Calculated properties

| crystal | symmetry | functional | remark | formation energy from the elements [eV per atom] |
|---|---|---|---|---|
| TiMo2GaC2 | P63/mmc | DFT (LDA) | - | -0.54 |
| CaBiSe3 | C2/m | DFT-HSE06 | - | -0.92 |
| Co5In | P-62m | DFT-PBEsol | - | 0.15 |
| Sr2H4SeS3 | Cm | HSE06+D3(BJ) | - | -1.06 |
| CdPbSSe | P-6m2 | PET-MAD-S 1.6 (machine-learned potential) | - | -0.64 |
| ordered AuGaSe0.5Te1.5 | C2 | DFT-HSE06 | - | -0.34 |
| In3AlPSb3 | Amm2 | r²SCAN+SOC | - | -0.27 |
| Cd2HgZn2S5 | R3m | DFT-PBEsol | - | -0.60 |
| BaLa2Cd | P4mm | PET-MAD-S 1.6 (machine-learned potential) | - | -0.15 |
| ordered Hg0.4Zn0.6S0.4Te0.6 | Imm2 | r²SCAN+D3(BJ)-ATM | - | -0.48 |
| LaPdIn3 | I4mm | DFT-r2SCAN | - | -0.68 |
| ZrTiAg | P4/nmm | DFT (LDA) | doubtful: it includes the strain energy of another functional's geometry | -0.09 |